Calculated properties

Within HSE06 (partly with r2SCAN force constants) + T-matrix and Boltzmann transport, B incorporated on the In sublattice in cubic indium oxide (In site with C2 symmetry, +2 charge state, B off-center, free-carrier scattering neglected, defect concentration 1×10²⁰ cm⁻³) (remark: the same calculation in r2SCAN missed its lab check on dopants that give free carriers; the defect's scattering is probably a little low) is found to have a phonon thermal conductivity at 200 K of 13.9 W m⁻¹ K⁻¹, a phonon thermal conductivity at 400 K of 7.36 W m⁻¹ K⁻¹ and a phonon thermal conductivity at 600 K of 5.31 W m⁻¹ K⁻¹.

Within DD-RSH-CAM, vanadium (V, which isn't a vacancy) on Al's site in ScAl7N8 (Cm) (an ordered alloy, on the 2a site with 4 N neighbours at a mean 1.91 Å) (remark: less sure for a partly filled d or f shell; a charge may not be stable; this method missed its lab check) is found to have a charge-state transition level (2-/-) referenced to the VBM of 5.96 eV and a charge-state transition level (2-/-) under the CBM of 0.04 eV.

An O atom (bonded to 2 In and 1 Ga; 3.02 Å from the defect) at interstitial H (charge -1; as a hydroxyl; nearest metals Zn at 2.4 Å, Zn at 2.4 Å, Ga at 2.8 Å, In at 2.9 Å and Ga at 3.0 Å) in a-In–Ga–Zn–O with cation ratio In:Ga:Zn = 2:1:1 was studied in DFT (r2SCAN) (remark: not checked against measurements; a learned potential made the glass; it may ionize in a larger cell; metals trap two of the electrons, and in HSE06 such forms are almost never as stable as charge +1; without the cell's charged background, about 0.2 eV higher per unit of positive charge; with the core hole its sign may differ), where its O 1s binding energy shift in the initial-state approximation, relative to the O mean in the pristine film equals 0.13 eV and its initial-state contribution to the O 1s binding energy shift, referenced to the same atom with no defect present equals 0.05 eV.

Vacancy-mediated Y diffusion in palladium silicide (P-62m) (substituting for Pd, as a complex with a vacant Pd site) was studied in DFT (r2SCAN) (remark: not checked against measurements; activation energies built on it missed their lab check), where its Em in the (001) plane equals 1.02 eV, its upper-bound activation energy for migration in three dimensions equals 2.22 eV and its highest saddle-point energy for solute jumps, relative to the most stable solute–vacancy pair equals 0.53 eV.

Within LAK on r2SCAN geometries, an O atom (bonded to 1 In and 2 Ga at 1.86 to 2.16 Å) in amorphous In-Ga-Zn oxide (In:Ga:Zn = 2:3:1) (defect-free, quenched sample 7) (remark: such values missed their lab check; a learned potential made the glass) is found to have a NQCC C_Q for ¹⁷O of 5.14 MHz.

Within DD-PBE0 on HSE06 geometries, N incorporated on the O sublattice complexed with Ca incorporated on the Y sublattice in cubic yttrium oxide (charge +2, spin 1, on the Y site with 6 O at a mean 2.28 Å, about C1 symmetry, nucleus: Y with 6 O at 2.13 to 2.62 Å, 3.37 Å from the atom with the most spin) (remark: the isotropic part lacks core polarization) is found to have an isotropic hyperfine constant a of yttrium-89 of -2.60 MHz and a ⁸⁹Y dipolar hyperfine coupling constant T (A∥ = A_iso + 2T) of -0.55 MHz.

polar orthorhombic (Pca21) HfO2 with La on 12.5% of the cation sites and compensating vacancies on 3.12% of the O sites, with the dopants filling adjacent cation planes in turn, normal to the polar phase's a axis (stress-free, Hf28La4O62 cell) was studied in DFT (PBEsol) (remark: not checked against measurements), where its calculated VBM–CBM gap (counting any defect levels) equals 3.76 eV.

Within r2SCAN+rVV10, a single Pd adatom at a close-packed step of Pt(100) (remark: this method missed its lab check on barriers; the program warned about an electronic state) is found to have an Ed on the upper terrace (hop mechanism) of 0.850 eV, an Ea for hopping along the step foot of 0.539 eV, an energy barrier for an adatom at the upper step edge to hop down to the lower terrace of 1.058 eV, an Ehrlich–Schwöbel barrier via hopping (saddle-point energy at the step minus that on the terrace) of 0.199 eV, an Ea for step descent by exchange (initial state at the upper step edge) of 1.180 eV and an EES (exchange), descent saddle relative to terrace saddle of 0.321 eV.